{"compound": "rutile germanium dioxide", "space_group": "No. 136", "system": "Mn hopping between interstitial positions, path: the lowest for long-range travel along one line, charge +3", "method": "DFT-PBEsol", "remark": "the supercell may bias an open shell's anisotropy; not checked against measurements", "lowest eigenvalue of the saddle-point elastic dipole tensor relative to the orientation-averaged ground state (positive for lattice expansion) [eV]": -2.1, "intermediate principal value of the saddle-point elastic dipole tensor relative to the orientation-averaged ground state (positive = expansive) [eV]": 2.3, "largest principal value of the saddle-point elastic dipole tensor relative to the orientationally averaged ground-state dipole tensor (positive for lattice expansion) [eV]": 2.3}